ThCr2Si2-type GdIr2Si2, (100)-oriented surface, 6.1 Å thick film / PBEsol (remark: not the ground state) / surface energy: 2.27 J/m²
SO3 (sulphur trioxide) [P21/c], hydrogen-on-oxygen substitution (site 1 of 3), substituted fraction x = 1/24 / GW (G₀W₀@r2SCAN) / calculated gap between filled and empty levels: 4.508 eV